Calculated properties

r2SCAN predicts that BeZn2O3 (space group No. 44) (remark: signs depend on the cell's orientation) has an electro-optic tensor element r51 of -2.43 pm/V, an electro-optic tensor element r13 of -2.01 pm/V, an electro-optic tensor element r23 of 1.52 pm/V, an electro-optic tensor element r42 of 1.21 pm/V and an electro-optic tensor element r33 of -0.76 pm/V.
r2SCAN+SOC gives n-type conduction in beta-Ga2Se3 a thermopower at 300 K for a doping level of 1e+18 cm⁻³ of -279 μV K⁻¹, a thermopower at 300 K for a doping level of 1e+19 cm⁻³ of -112 μV K⁻¹ and a thermopower at 300 K for a doping level of 1e+20 cm⁻³ of -63 μV K⁻¹.
r2SCAN+rVV10 predicts that RuMnSe2 (space group No. 115) (T = 300 K) has a median velocity of phonons carrying heat along the worst-conducting direction of 1.1 km s⁻¹ and a median relaxation time τ of the heat carriers in the most thermally resistive direction of 68 ps.
r2SCAN+rVV10 gives BaLaCuTe3 (space group P21/m) (remark: without LO-TO splitting) a highest Γ-point phonon frequency of 157 cm⁻¹.
r2SCAN+rVV10 gives RbTlSiS3 (space group C2/m) an rms displacement u_rms of Rb along [100] at T = 298 K of 0.176 Å, a b-axis RMS displacement of Rb at 298 K of 0.168 Å, a root-mean-square displacement of rubidium along the c axis at 298 K of 0.162 Å, an rms displacement u_rms of Tl along [100] at T = 298 K of 0.169 Å, a b-axis RMS displacement of Tl at 298 K of 0.195 Å and a root-mean-square displacement of thallium along the c axis at 298 K of 0.160 Å.
PBEsol on HSE06 bands predicts that n-type conduction in chalcopyrite ZnSiP2 (space group No. 122) has a highest phonon energy ħω_max of 63 meV.
r2SCAN gives the F 1s core level of C4H6F4Li2N2O11S4 (space group No. 2) (reference: LiF, in space group 225) a core-level shift (CLS) of 3.50 eV, an initial-state contribution to the binding energy shift of 4.24 eV and a final-state contribution to the CLS of -0.73 eV.
r2SCAN+rVV10 gives Ca5Te4Se (space group No. 71) (T = 300 K) a lattice thermal conductivity of 7.0 W m⁻¹ K⁻¹, a lattice contribution to thermal conductivity in the isotopically pure limit of 7.2 W m⁻¹ K⁻¹, a lattice thermal conductivity at a grain size of 100 nm of 3.8 W m⁻¹ K⁻¹, a phonon thermal diffusivity of 5.4 mm²/s, an isochoric heat capacity per unit volume of 1.30 MJ/(m³ K) and a heat-capacity-weighted anharmonic phonon linewidth as a percentage of frequency of 1.7.
HSE06+SOC gives n-type conduction in RuBiSe (space group No. 14) a thermopower at 300 K for a doping level of 1e+18 cm⁻³ of -506 μV K⁻¹, a thermopower at 300 K for a doping level of 1e+19 cm⁻³ of -309 μV K⁻¹, a thermopower at 300 K for a doping level of 1e+20 cm⁻³ of -127 μV K⁻¹ and a thermopower at 300 K for a doping level of 1e+21 cm⁻³ of -48 μV K⁻¹.
r2SCAN+U and HSE06 gives Sr6ScCrB6O18 (space group No. 148) a static relative permittivity of 10.0.
r2SCAN+rVV10 predicts that NH4AlF4 (space group No. 135) (remark: without LO-TO splitting) has a highest Γ-point phonon frequency of 3362 cm⁻¹.
r2SCAN predicts that Al2Cu2Ca (space group No. 139) has a shortest Cu–Al bond length of 2.44 Å and a shortest Ca–Al bond length of 3.21 Å.